First-principles data

* Al-terminated NiAl(100) slab with Br substituted at one Al site 5.7 Å below the surface: BEEF-vdW on rescaled rev-vdW-DF2 geometries (remark: the same calculation in rev-vdW-DF2 missed its lab check on pure metals; the clean slab may be magnetic) substitution energy ΔE$_{sub}$ (Br source: HBr gas minus 0.5 H$_2$, Al sink: solid Al) 4.66 eV
* Sc_Ti defect at a depth of 4.6 Å in Si/Ti-terminated C54-TiSi$_2$(131), shortest axis a, longest axis c: r2SCAN+rVV10 on rescaled rev-vdW-DF2 geometries (remark: the same calculation in rev-vdW-DF2 missed its lab check on pure metals) substitutional formation energy E$_{form}$ (Sc supplied by solid scandium, Ti removed to solid titanium) 0.81 eV
* Ir substituting for one Mo atom at a depth of 1.4 Å in Mo(100): RPBE on rescaled rev-vdW-DF2 geometries (remark: the same calculation in rev-vdW-DF2 missed its lab check on pure metals) substitutional formation energy E$_{form}$ (Ir supplied by solid iridium, Mo removed to solid molybdenum) 0.18 eV, E$_{seg}$ (vs. equivalent site 4.6 Å deep, negative when this site is preferred) 0.10 eV
* substitutional Nb on one Al site 2.3 Å below the Al-terminated θ-CuAl$_2$(001) surface: BEEF-vdW on rescaled rev-vdW-DF2 geometries (remark: the same calculation in rev-vdW-DF2 missed its lab check on pure metals) substitutional formation energy E$_{form}$ (Nb supplied by solid niobium, Al removed to solid aluminum) 0.39 eV, E$_{seg}$ (vs. equivalent site 4.7 Å deep, negative when this site is preferred) 0.22 eV
* magnesium incorporated substitutionally at one lattice site 3.4 Å into ferromagnetic nickel from its (100) surface: r2SCAN+rVV10 on rescaled rev-vdW-DF2 geometries (remark: the same calculation in rev-vdW-DF2 missed its lab check on pure metals) ΔE for host + Mg(s) → host with Mg replacing one Ni + Ni(s, ferromagnetic) 0.07 eV, E$_{seg}$ (vs. equivalent site 5.2 Å deep, negative when this site is preferred) 0.01 eV
* Ni_Ti in TiSi(210) (Si/Ti-terminated, site depth 0.4 Å), a > c > b: r2SCAN+rVV10 on rescaled rev-vdW-DF2 geometries (remark: the same calculation in rev-vdW-DF2 missed its lab check on pure metals) substitution energy relative to bulk Ti and ferromagnetic bulk Ni 1.03 eV, E$_{seg}$ (vs. equivalent site 5.1 Å deep, negative when this site is preferred) -1.39 eV
* As_Ti in Ti$_5$Si$_3$(0001) (Si/Ti-terminated, site depth 3.8 Å): rev-vdW-DF2 (remark: this method missed its lab check on pure metals) substitution energy of As for Ti (As referenced to gas-phase AsH$_3$ minus 3/2 H$_2$, Ti to solid Ti) 1.44 eV
* Sb at an Ti site in a-TiB$_2$, unweighted average over sites: r2SCAN (remark: not checked against measurements; a learned potential made the glass) substitution energy relative to bulk Sb and bulk Ti 5.14 eV
* hydrogen incorporated at one lattice site of the silicon plane that terminates the (112) surface of tetragonal MoSi$_2$, H displaced to one side of the vacant site, energy includes forming the vacancy: rev-vdW-DF2 (remark: this method missed its lab check on pure metals) substitution energy E$_{sub}$, H on Si site, μ_H = ½ μ(H$_2$, gas), μ_Si = μ(bulk Si) 0.54 eV, E$_{seg}$ (vs. equivalent site 4.4 Å deep, negative when this site is preferred) -1.84 eV
* substitutional Ir at the Al site 5.5 Å below the Al-terminated γ-TiAl(110) surface, (hkl) based on the 4-atom cell: r2SCAN+rVV10 on rescaled rev-vdW-DF2 geometries (remark: the same calculation in rev-vdW-DF2 missed its lab check on pure metals; the slab may have a lower magnetic state) substitutional formation energy E$_{form}$ (Ir supplied by solid iridium, Al removed to solid aluminum) -1.02 eV
* Sc in place of one Cu atom 1.2 Å below the Cu(110) surface: BEEF-vdW on rescaled rev-vdW-DF2 geometries (remark: the same calculation in rev-vdW-DF2 missed its lab check on pure metals) substitutional formation energy E$_{form}$ (Sc supplied by solid scandium, Cu removed to solid copper) -0.42 eV, E$_{seg}$ (vs. equivalent site 3.7 Å deep, negative when this site is preferred) -0.23 eV
* I substituting for one Al atom at a depth of 2.1 Å in Al/Ru-terminated RuAl(110): BEEF-vdW on rescaled rev-vdW-DF2 geometries (remark: the same calculation in rev-vdW-DF2 missed its lab check on pure metals) substitution energy ΔE$_{sub}$ (I source: HI gas minus 0.5 H$_2$, Al sink: solid Al) 3.41 eV, E$_{seg}$ (vs. equivalent site 4.2 Å deep, negative when this site is preferred) 0.05 eV
* Sn_Si defect in the topmost plane of the Si-terminated (021) surface of ZrSi$_2$, axes c < a < b: BEEF-vdW on rescaled rev-vdW-DF2 geometries (remark: the same calculation in rev-vdW-DF2 missed its lab check on pure metals) substitution energy referenced to solid α-Sn and solid Si -0.23 eV, E$_{seg}$ (vs. equivalent site 5.6 Å deep, negative when this site is preferred) -1.71 eV
* Rh in place of one Ti atom 4.2 Å below the TiN(100) surface: BEEF-vdW on rescaled rev-vdW-DF2 geometries (remark: the same calculation in rev-vdW-DF2 missed its lab check on pure metals) substitutional formation energy E$_{form}$ (Rh supplied by solid rhodium, Ti removed to solid titanium) 5.55 eV
* Au at an Cu site in a-Cu$_{50}$Zr$_{50}$, unweighted average over sites: RPBE on r2SCAN geometries (remark: not checked against measurements; a learned potential made the glass) substitution energy relative to bulk Au and bulk Cu -0.63 eV
* Zr substituting for one Ru atom at a depth of 0.7 Å in Ru(10$\bar{1}$0): r2SCAN+rVV10 on rescaled rev-vdW-DF2 geometries (remark: the same calculation in rev-vdW-DF2 missed its lab check on pure metals) substitutional formation energy E$_{form}$ (Zr supplied by solid zirconium, Ru removed to solid ruthenium) -1.49 eV, E$_{seg}$ (vs. equivalent site 4.6 Å deep, negative when this site is preferred) -1.06 eV